{"formula": "TaBi2YO8", "sg": "Cmmm, No. 65", "xc": "r²SCAN", "bandwidth of hyperbolic dispersion [eV]": 0.67, "mean imaginary dielectric constant ε₂ due to interband transitions at wavelengths of 800 to 2500 nm": 3.7}
{"formula": "Cu3Ag4BaF12", "sg": "Im-3, No. 204", "xc": "r2SCAN+U", "total magnetic moment per atom [Bohr magnetons per atom]": 0.15}
{"formula": "CrP2O6", "sg": "C2/c", "xc": "r2SCAN + SOC", "m_orb(Cr) for M ∥ b [μ_B]": -0.030, "m_orb(Cr) for M ∥ [1 0 −0.71] [μ_B]": -0.030}
{"formula": "Ga8O18B4", "sg": "Cm, No. 8", "xc": "r²SCAN", "⟨V_Bader⟩(Ga) [Å^3]": 7.5, "⟨V_Bader⟩(B) [Å^3]": 1.6, "⟨V_Bader⟩(O) [Å^3]": 14.4}
{"formula": "MnPaAsO6", "sg": "P-31c", "xc": "r2SCAN+U", "largest spin magnetic moment in an atom-centered sphere [μ_B]": 4.34, "mean spin-splitting energy over the uppermost 1 eV of the occupied bands [eV]": 0.012, "average spin splitting in the lowest 1 eV of unoccupied states [eV]": 0.004, "energy change from the most favourable altermagnetic order to the most favourable competing order [meV per magnetic atom]": 1.0}
{"formula": "AlNi4Sr2Ge3", "sg": "P-4m2, No. 115", "xc": "r²SCAN", "volume-specific absorption cross-section σ_abs/V of a small sphere in H₂O (400–700 nm) [μm²/μm³]": 29, "volume-specific absorption cross-section σ_abs/V of a small sphere in H₂O (700–1350 nm) [μm²/μm³]": 6.3}
{"formula": "Cu5Te2Se2", "sg": "C2/m, No. 12", "xc": "r²SCAN", "EFG tensor eigenvalue Vzz for Te [×10²¹ V/m²]": -15.1, "EFG asymmetry (Te)": 0.12, "EFG tensor eigenvalue Vzz for Se [×10²¹ V/m²]": 6.89, "EFG asymmetry (Se)": 0.01}
{"formula": "ThCuTlTe3", "sg": "Cmcm, No. 63", "xc": "r2SCAN+rVV10", "average Bader charge of Tl [e]": 0.54, "average Bader charge of Cu [e]": 0.13, "average Bader charge of Th [e]": 2.00, "average Bader charge of Te [e]": -0.89}